We ran HSE06 hybrid DFT on intermetallic Mn3Pb (space group P6_3/mmc) (at 2 GPa) and found that its calculated band gap is 0.0 eV.
When monoclinic YHO2 is calculated with HSEsol, the calculated band gap is 5.7 eV.